At the DFT (PBEsol) level, aluminum substituting for ruthenium in SRO (No. 140) (with 12.5% aluminum) shows a DOS within ~0.4 eV of EF of 0.496 states/eV per atom, a spin polarisation of the electronic states near the Fermi level of -4.17 %, a total spin magnetic moment of the cell of 11.9 Bohr magnetons and a maximum spin magnetic moment on a single atom of 1.264 Bohr magnetons.

According to DFT (PBEsol), a neutral scandium antisite on the aluminum site in Ag1 Al1 Sc4 Zn2 (No. 166) (32 atoms/cell) has a DOS within ~0.4 eV of EF of 0.980 states/eV per atom.